Simulation summary

Sc6SbAs2S3 (C2/m) by r2SCAN → V/N 20 Å3/atom